Computed values

Task: estimate the HSE06 result for GaIn2La3 [P-3m1] (+1.6% biaxial strain in the (11-20) plane, other dimensions held).
Answer: density of states within about 0.2 eV of the Fermi level 0.354 states/eV per atom, energy relative to the unstrained cell 5.784 meV/atom and mean in-plane stress, positive in tension 1.893 GPa

Task: estimate the LDA result for Ag9Zn [Pmmm] (remark: doubtful: the k-mesh, or the interpolation on it, may be too coarse).
Answer: density of states within about 0.2 eV of the Fermi level 0.284 states/eV per atom